| Formula | Symmetry | Method | D<sub>calc</sub> [g cm⁻³] | Average nearest-neighbour interatomic distance [angstrom] | Lattice parameter a [angstrom] | Lattice parameter c [angstrom] | ⟨d<sub>NN</sub>⟩ (Pd site, 6-fold coordination) [angstrom] |
|---|---|---|---|---|---|---|---|
| SrPdNi<sub>4</sub> | P-6m2 | r2SCAN | 7.794 | 2.544 | 5.130 | 4.008 | 2.536 |